Simulation summary

[transition-state theory on r2SCAN+rVV10] amorphous SrTiO3, reaction Ti-O + NH3 → Ti-NH2 + H-O of one molecule with one Ti-O bond, at one 1.92 Å bond picked as typical, with the attacked Ti bonded to 5 O, and the leaving O to 3 Ti and 2 Sr at angles of 84°, 92°, 102° and 114° to the bond (remark: not checked against measurements; a learned potential made the glass; other bonds change too; the search is unsure in glasses with a metal; the attacked bond doesn't fully break; no tunnelling or back reaction): log₁₀ k_eff (effective rate per bond in s⁻¹, equilibrium with 1 bar gas, 400 °C) = -10.5, log₁₀ k_eff (effective rate per bond in s⁻¹, equilibrium with 1 bar gas, 900 °C) = -3.9
[transition-state theory on r2SCAN+rVV10] hydrogenated amorphous silicon, with 10% H (modelled as H12Si108), reaction Si-Si + HCl → Si-Cl + H-Si of one molecule with one Si-Si bond, at one 2.41 Å bond picked as typical, with the attacked Si bonded to 4 Si, and the leaving Si to 4 Si at angles of 90°, 107° and 118° to the bond (remark: not checked against measurements; a learned potential made the glass; other bonds change too; some cells of the glass have a lower form; may be several orders of magnitude too high; the highest of 2 saddles; no tunnelling or back reaction): log₁₀ k_eff (effective rate per bond in s⁻¹, equilibrium with 1 bar gas, 25 °C) = -2.2